{"compound": "amorphous SiO2 with 4.1 OH per nm²", "system": "bis(tert-butylimido)bis(dimethylamido)molybdenum adsorbed on a full inhibitor layer of trimethoxy(propyl)silane (bound by Si(nPr)(OMe)3 + H* → SiC5H13O2* + CH4O; 2.8 per nm²), 1.45 nm² cell, gas at 10 Pa", "method": "transition-state theory on rev-vdW-DF2//r2SCAN+rVV10", "remark": "not checked against measurements; one patch of a glass that a learned potential made; the slab has a lower form; with estimated vibrations", "log10 θ_mol,eq (fractional, non-reactive) at 250 °C": -10.0}